Compound	System	Theory	Remark	Forward barrier height [eV]	Energy of the transition state relative to the final state [eV]	Reaction energy (negative = exothermic) [eV]
V_O centre in the near-interface region of the SiO$_{2}$/4H-SiC(11$\bar{2}$0) system	1.2 Å into the amorphous SiO2 from interface 1, total charge 0, reaction: Si-Si + H2 → Si-H + H-Si	r2SCAN+rVV10	one path at one site in one model; not checked against measurements	1.55	2.22	-0.67